{"formula": "Sc4In3N7", "sg": "C2/m", "case": "neutral point defect Va_In (site 2 of 2), simulation box of 28 atoms", "xc": "r2SCAN+rVV10", "remark": "doubtful: the moment doesn't fit the electron count, so bands are partly filled on this k-mesh", "net spin moment of the cell [μB]": 2.84, "largest spin moment on one atom [μB]": 0.330}
{"formula": "LaTeF(100)", "sg": "P4/nmm", "case": "10.6 Å slab", "xc": "DFT (LDA)", "ionization energy [eV]": 4.5}